{"compound": "tetragonal VLaO4", "system": "In_V, substitution level 1/6", "method": "r²SCAN", "cell length a [Å]": 7.448, "length of lattice vector c [Å]": 6.699, "avg. dopant–NN distance (4 neighbors) [Å]": 2.014, "volume change per atom [%]": 1.895}
{"compound": "HfAuCuZn", "space_group": "F-43m", "system": "(110) surface, 6.7 Å film", "method": "MVS", "vacuum work function [eV]": 4.28}
{"compound": "SrBa3PBr5", "space_group": "Imm2, #44", "method": "HSE06", "calculated energy band gap [eV]": 2.60}
{"compound": "Cs2Se2O5", "space_group": "P1", "system": "Sb substituting for Se (6-fold site), 1 in 6", "method": "PBEsol", "calculated largest Eg near the Fermi energy [eV]": 2.356, "calculated HOMO-LUMO energy gap ΔEHL [eV]": 0.611}
{"compound": "NbAuAl", "space_group": "P-6m2", "system": "(11-20) surface, 6.6 Å film", "method": "HSE06", "calculated energy band gap [eV]": 0.00}
{"compound": "Ga3In2AsSb4", "space_group": "Imm2, #44", "method": "PET-OMAD-S (machine-learned potential)", "minimum optical phonon frequency ω_min at the Γ point (imaginary modes negative) [cm^-1]": 36.71}
{"compound": "B7P2As3Sb2", "space_group": "R3m", "system": "Ni substituting for B (next to 1 As and 3 P), 1 in 28", "method": "DD-r²SCANH", "remark": "doubtful: the moment doesn't fit the electron count, so bands are partly filled on this k-mesh", "calculated largest Eg near the Fermi energy [eV]": 0.256, "calculated HOMO-LUMO energy gap ΔEHL [eV]": 0.000, "total magnetic moment per cell [Bohr magnetons]": 2, "largest single-site spin moment (m_max) [Bohr magnetons]": 0.838}
{"compound": "AlFe2Ge", "space_group": "Pm-3m, #221", "method": "r²SCAN", "density of states N(E) averaged over approximately EF ± 0.4 eV [states/eV per atom]": 0.867}
{"compound": "Mn3Cr4CeO12", "space_group": "Im-3, #204", "system": "Cr_Mn⁰, 40-atom simulation cell", "method": "r²SCAN", "remark": "not the ground state", "density of states N(E) averaged over approximately EF ± 0.4 eV [states/eV per atom]": 0.169, "spin polarisation near the Fermi level [%]": 97.68, "total magnetic moment per cell [Bohr magnetons]": 49, "largest single-site spin moment (m_max) [Bohr magnetons]": 3.863}
{"compound": "OsK2Br6", "space_group": "C2/m, #12", "system": "(110) slab, t_film = 5.9 Å", "method": "PBEsol", "density of states N(E) averaged over approximately EF ± 0.2 eV [states/eV per atom]": 0.638, "spin polarisation near the Fermi level [%]": -99.90, "largest single-site spin moment (m_max) [Bohr magnetons]": 1.276}
{"compound": "Sb2SSeTe", "space_group": "Cm, #8", "system": "2D sheet, 2L", "method": "rVV10", "cleavage energy [J m-2]": 0.42}
{"compound": "IrK2O4", "space_group": "C2/m, #12", "system": "(001) slab, t_film = 17.4 Å", "method": "r²SCAN+D3(BJ)", "density of states N(E) averaged over approximately EF ± 0.2 eV [states/eV per atom]": 0.390, "spin polarisation near the Fermi level [%]": 98.45, "largest single-site spin moment (m_max) [Bohr magnetons]": 0.417}
{"compound": "Sn3Se4", "space_group": "C2/m, #12", "system": "(001) slab, t_film = 18.6 Å", "method": "r²SCAN+rVV10", "γ_surf [J m-2]": 0.56}
{"compound": "InAlIr2O8", "space_group": "P-1, #2", "method": "MACE-MPA-0 (machine-learned potential)", "polycrystalline transverse sound velocity [km s⁻¹]": 3.024, "θD from the mean sound velocity [K]": 451.2}
{"compound": "Ga5InAs3Sb3", "space_group": "P1, #1", "method": "AM05", "calculated HOMO-LUMO energy gap ΔEHL [eV]": 0.106}
{"compound": "TiTa2NbMo4", "space_group": "R-3m", "system": "(11-20) surface, 6.8 Å film", "method": "r²SCAN+SOC", "vacuum work function [eV]": 4.70}
{"compound": "Ga2Sr3O6", "space_group": "I4/mmm, #139", "system": "(101) slab, t_film = 3.8 Å", "method": "HSE06", "γ_surf [J m-2]": 0.81}
{"compound": "W2MoCrC3N", "space_group": "P1", "method": "PBEsol", "density of states N(E) averaged over approximately EF ± 0.4 eV [states/eV per atom]": 0.268, "ΔE_mix vs. P-62m W2MoCrN4 and P-62m W2MoCrC4 [meV atom⁻¹]": -46.46}
{"compound": "FeRu2HfC", "space_group": "P2/m, #10", "method": "MVS", "density of states N(E) averaged over approximately EF ± 0.4 eV [states/eV per atom]": 0.510}
{"compound": "ReTa2S5Se", "space_group": "Cm, #8", "system": "2D sheet, 2L", "method": "HSE06+D3(BJ)", "remark": "doubtful", "vacuum work function [eV]": 6.24}
{"compound": "MnCu2SiS4", "space_group": "I-42m, #121", "lab value": "MnCu2SiS4 (orthorhombic, Pmn21): density = 3.7431 g/cm³ (calculated from X-ray cell)", "method": "PBEsol", "cell length a [Å]": 5.283, "length of lattice vector c [Å]": 10.18, "mass per unit volume [g/cm3]": 3.953, "mean distance to the closest neighbouring atom [Å]": 2.208, "min. internuclear distance [Å]": 2.152}
{"compound": "NiSn2F6", "space_group": "P-3, #147", "system": "(10-10) slab, t_film = 15.2 Å", "method": "HSE03", "ionization potential (IP) [eV]": 6.95}
{"compound": "Al2Cu2Pd2TiZr", "space_group": "P-4m2, #115", "method": "HSE06", "density of states N(E) averaged over approximately EF ± 0.4 eV [states/eV per atom]": 0.332}
{"compound": "YbPdBi", "space_group": "F-43m", "system": "(110) surface, 4.7 Å film", "method": "r²SCAN", "mean distance to the closest neighbouring atom [Å]": 2.722, "film thickness t from the outermost nuclear positions [Å]": 2.399, "min. internuclear distance [Å]": 2.691}
{"compound": "MnHf3N", "space_group": "Cmcm, #63", "method": "r²SCAN", "cell volume per atom [Å^3/atom]": 15.5}
{"compound": "NbLa2O5", "space_group": "I4/m, #87", "system": "F_i⁰, pure-element reservoirs, 32-atom supercell", "method": "r²SCAN", "ΔEf [eV]": -1.61}
{"compound": "RhInO3", "space_group": "Pnma, #62", "system": "(100) slab, t_film = 8.1 Å", "method": "PBEsol", "E_vac − E_CBM [eV]": 4.97}
{"compound": "Cu4C4N4Se3S", "space_group": "Cm, #8", "method": "r²SCAN", "enthalpy of formation [eV atom⁻¹]": 0.18}
{"compound": "Hg4MgSTe4", "space_group": "I-4m2, #119", "system": "(100) slab, t_film = 9.1 Å", "method": "PET-OMAD-S (machine-learned potential)", "γ_surf [J m-2]": 0.18}
{"compound": "Ti3ZrTe8", "system": "2D sheet", "method": "PBEsol", "vacuum work function [eV]": 5.00}
{"compound": "Ir3Ni", "space_group": "Pmmm", "system": "(110) surface, 6.5 Å film", "method": "r²SCAN", "vacuum work function [eV]": 5.34}
{"compound": "γ-Ni31Si12", "system": "V_Ni⁰ (site 8 of 8), 43-atom simulation cell", "method": "r²SCAN", "average displacement of first-nearest-neighbor atoms away from the defect site [Å]": -0.041, "largest displacement magnitude among host-lattice atoms [Å]": 0.084}